First-principles data

Rb4Th2(P2Se6)3 (P-1) by r²SCAN+rVV10 => Se 4p electron count per atom (filled states) 4.5, occupied Se 4p band centre relative to the VBM -2.12 eV
Sr<sub>3</sub>Pd<sub>6</sub>Sn<sub>2</sub> intermetallic (Im-3m) by r2SCAN => shortest Pd–Sn bond length 2.71 Å, shortest Sr–Pd bond length 3.15 Å
CoAlSi (cobalt aluminum silicide) (P2<sub>1</sub>/m) by r2SCAN => partial DOS of Co 3d states at E<sub>F</sub> per eV and Co atom 0.78, partial DOS of Al 3p states at E<sub>F</sub> per eV and Al atom 0.29, partial DOS of Si 3p states at E<sub>F</sub> per eV and Si atom 0.25
RbKTlCl<sub>3</sub> (rubidium potassium thallium chloride) (P2<sub>1</sub>/m) by r²SCAN+rVV10 shifted to the HSE06 gap => threshold energy for direct absorption of 1 per micrometer 4.17 eV, theoretical onset–gap separation (E<sub>onset</sub> − E<sub>gap</sub>) 0.13 eV, threshold energy for direct absorption of 10 per micrometer 4.19 eV, α at 589 nm (direct transitions only) 0.00 per μm, ideal PCE at 0.5 μm absorber thickness (direct transitions only) 0.0 %
AgAu<sub>15</sub>In<sub>4</sub> intermetallic (P4/mmm) by r2SCAN => Re ε<sub>r</sub> at 633 nm wavelength -15, absorptive part ε<sub>2</sub> of the complex permittivity for 633 nm light 8.7
LiTl<sub>2</sub>VCl<sub>6</sub> (lithium thallium vanadium chloride) (C2/m) by r²SCAN+U+rVV10 => theoretical smallest valence-to-conduction band separation at the same k-point 1.61 eV, theoretical band gap including spin-orbit coupling 1.48 eV
Ag<sub>6</sub>Au<sub>3</sub>In<sub>2</sub> intermetallic (C2/m) by r2SCAN => mean Bader effective charge Q<sub>B</sub> of Ag 0.04 e, mean Bader effective charge Q<sub>B</sub> of Au -0.50 e, mean Bader effective charge Q<sub>B</sub> of In 0.65 e
Fe<sub>2</sub>RuGa intermetallic (F-43m) by r2SCAN => m(Ru) 0.63 μB, m(Ga) -0.06 μB
Yb<sub>2</sub>Ni<sub>7</sub> intermetallic (R-3m) by r2SCAN => DOS at the Fermi level (SOC included) 2.20 per eV per atom
tetragonal PbBi<sub>2</sub>Nb<sub>2</sub>O<sub>9</sub> by r2SCAN => theoretical energy gap 1.6 eV [experiment: PbBi2Nb2O9 (Aurivillius, Cmc21): band gap = 2.88 eV (undoped, single-phase)]
Li<sub>2</sub>B<sub>2</sub>S<sub>7</sub> (C2/c) by r2SCAN => hole eff. mass (b direction) 1.4 m0, hole eff. mass (7° from a) 2.4 m0, effective hole mass along a direction tilted 7° from the normal to the a–b plane 5.7 m0
InV(PO<sub>4</sub>)<sub>2</sub> (C2/m) by HSE06 => theoretical energy gap 3.5 eV
Hf3Zr3RhBi2 (P-62m) by r2SCAN => 450 nm reflectance 46 %, 550 nm reflectance 54 %, 633 nm reflectance 54 %, 650 nm reflectance 55 %
MgPtAg<sub>2</sub> intermetallic (P4/mmm) by r2SCAN => ratio of absorption cross-section to particle volume for a small sphere suspended in water at wavelengths of 400 to 700 nm 23 μm²/μm³, ratio of absorption cross-section to particle volume for a small sphere suspended in water at wavelengths of 700 to 1350 nm 3.2 μm²/μm³
V<sub>3</sub>WO<sub>4</sub>(PO<sub>4</sub>)<sub>4</sub> (P2) by r²SCAN+U+rVV10 => theoretical band gap including spin-orbit coupling 0.00 eV
Co<sub>3</sub>SnB (cobalt tin boride) (Pm-3m) by r2SCAN => shortest Co–B bond length 1.93 Å, shortest Co–Sn bond length 2.73 Å
Nb<sub>2</sub>Pd<sub>9</sub>Pt intermetallic (P4/mmm) by r2SCAN => ρλ figure of merit along the worst transport axis 70.7 ×10⁻¹⁶ Ω m²
CsCuZrTe<sub>2</sub>S (Cmcm) by r²SCAN+rVV10 => mean atomic volume 28 A^3/atom
Ni<sub>3</sub>Pt<sub>2</sub>Cu<sub>3</sub> intermetallic (Pmmm) by r2SCAN => DOS at the Fermi level (SOC included) 0.78 per eV per atom, atomisation energy per atom including spin-orbit effects 4.53 eV/atom
FePd<sub>12</sub>In<sub>3</sub> intermetallic (P4/mmm) by r2SCAN => Fe 3d electron count per atom (filled states) 6.3, Fe 3d-band center vs. E<sub>F</sub> (occupied states) -3.99 eV, Pd 4d electron count per atom (filled states) 9.3, Pd 4d-band center vs. E<sub>F</sub> (occupied states) -2.59 eV, In 5s electron count per atom (filled states) 1.1, In 5s-band center vs. E<sub>F</sub> (occupied states) -5.96 eV
Cs<sub>2</sub>PbCeSe<sub>4</sub> (cesium lead cerium selenide) (P2/m) by r²SCAN+rVV10 => Cs 5p electron count per atom (filled states) 6.0, occupied Cs 5p band centre relative to the VBM -8.52 eV, Pb 6s electron count per atom (filled states) 1.9, occupied Pb 6s band centre relative to the VBM -6.65 eV, Pb 6p electron count per atom (filled states) 1.6, Ce 5d electron count per atom (filled states) 2.1
Dy<sub>2</sub>Pd<sub>2</sub>Pb intermetallic (P4/mbm) by r2SCAN => CIE L* 76, a* coordinate in CIELAB color space 2, color parameter b* -2, metric chroma C*<sub>ab</sub> 3
SrIn<sub>4</sub> intermetallic (C2/m) by r2SCAN => wavelength at the reflectance minimum 550 nm, dip reflectivity R<sub>dip</sub> 62 %
TaOF<sub>3</sub> (Cmcm) by r²SCAN+rVV10 => pressure coefficient of the band gap dE_g/dP -4.7 meV/GPa, theoretical ∂E<sub>g</sub>/∂(ln V) 0.20 eV, theoretical hydrostatic deformation potential of the lowest direct gap (dE/d ln V) 0.20 eV, B 43.2 GPa